r2SCAN meta-GGA gives a Ga atom (bonded to 4 O; 2.95 Å from the defect) at interstitial H (charge +1; as a hydroxyl; nearest metals In at 2.7 Å, In at 2.7 Å, Ga at 2.9 Å, In at 3.6 Å and Ga at 4.0 Å) in low-density amorphous InGaZnO4 (5.53 g/cm³) (remark: such values missed their lab check; a learned potential made the glass) a quadrupole coupling C_Q of ⁷¹Ga of 16.0 MHz and a field-gradient asymmetry η of 0.46.